Simulation summary

| compound | symmetry | system | theory | result |
|---|---|---|---|---|
| ordered ZnSe$_{0.2}$S$_{0.8}$ | P3m1 | light: 450, lifetime: 1, gap: G0W0, bands: semilocal | a photovoltaic cell's simulation (drift-diffusion, with G0W0's gap and AMSET on r2SCAN's bands) | cell efficiency under the laser at 450 nm 0.00 % |
| RbGe$_{3}$As$_{3}$ | Pnma | - | a photovoltaic cell's simulation (drift-diffusion, with HSE06's gap and AMSET on r2SCAN's bands) | cell efficiency under the laser at 450 nm 23.29 %; fill factor under the laser at 450 nm 80 %; short-circuit current per watt under the laser at 450 nm 363 mA/W; open-circuit voltage under the laser at 450 nm 0.80 V |